compound & symmetry & case & functional & remark & enthalpy of formation [eV/atom] & measured \\
\hline
rock-salt HfN & Fm-3m & - & PET-OMat-S (machine-learned potential) & - & -1.81 & formation enthalpy = -369.3 kJ/mol (298 K) \\
MgCdZnHgSe$_4$ & #6 & 2 + 2 superlattice & PBEsol & - & -0.64 & - \\
LaCuHg2 & Cmcm & - & PBEsol & - & -0.32 & - \\
titanium mononitride (TiN) & #189 & - & PBEsol & - & -1.48 & TiN (rock-salt (B1), Fm-3m): formation enthalpy = -338 kJ/mol (293 K) \\
NbRu$_2$Al & #123 & - & HSE06 & doubtful: it includes the strain energy of another functional's geometry & -0.85 & - \\
Nb$_2$Mo$_4$Co$_3$Ru$_3$ & #25 & 1 + 1 superlattice & PBEsol & - & 0.13 & - \\
ScNi4Zn & F-43m & - & r2SCAN & - & -0.39 & - \\
Cs$_3$RbSn$_4$Bi$_2$Sb$_2$ & #8 & 1 + 1 superlattice & r²SCAN-L & doubtful: it includes the strain energy of another functional's geometry & -0.39 & - \\
MgCo$_2$Zn$_3$SnSi & #156 & 2 + 2 superlattice & vdW-DF2 & doubtful: it includes the strain energy of another functional's geometry & 0.05 & - \\
Au$_2$ZnGeTe$_4$ & #82 & - & WC & doubtful: it includes the strain energy of another functional's geometry & 0.04 & - \\
Y$_2$PdPb & #11 & - & OFR2 & doubtful: it includes the strain energy of another functional's geometry & -0.77 & - \\
Sc6Ru4FeCo & P4/mmm & 2 + 2 superlattice & MACE-MPA-0 (machine-learned potential) & - & -0.43 & - \\
sodium potassium niobate (KNaNb$_2$O$_6$) & #51 & 2 + 2 superlattice & HSE06 & - & -2.63 & - \\
Rb2Pt3Se2S2 & Fmm2 & 1 + 1 superlattice & WC & doubtful: it includes the strain energy of another functional's geometry & -0.69 & - \\
Ti$_2$Si & #140 & - & HSE06 & - & -0.75 & - \\
MnVFeSi & #25 & 2 + 2 superlattice & PBEsol & doubtful & -0.32 & - \\
Ta$_2$S & #129 & - & HSE06+D3(BJ) & - & -0.82 & - \\
Nb$_2$SnSiAs$_2$ & #115 & 1 + 1 superlattice & SCAN & doubtful: it includes the strain energy of another functional's geometry & -0.35 & - \\
Rh$_6$IrPt & #129 & 2 + 2 superlattice & r2SCAN & - & -0.02 & - \\
Zn$_2$SiGeP$_2$Sb$_2$ & #1 & 3 + 3 superlattice & HSE06 & - & -0.15 & - \\
Ti$_4$CrWAl$_2$Ga$_2$ & #10 & 2 + 2 superlattice & LDA & doubtful: it includes the strain energy of another functional's geometry & -0.20 & - \\
BaCoRhAs2 & I-4m2 & - & PBEsol & - & -0.70 & - \\
Zr$_4$CoIr & #97 & - & PET-OMat-S (machine-learned potential) & - & -0.48 & - \\
ZrTiMo$_2$Mg$_2$C$_2$ & #156 & 2 + 2 superlattice & AM05 & doubtful: it includes the strain energy of another functional's geometry & -0.28 & - \\